Crystal; Space group; Method; Result
Sc₃Sn; Pm3̄m; SCAN; "density of states within about 0.2 eV of the Fermi level 2.020 states/eV per atom; mean Fermi velocity 1.882 10⁵ m/s"
Mg₂Ti₃O₈; C2/m; HSE06; theoretical band gap 4.18 eV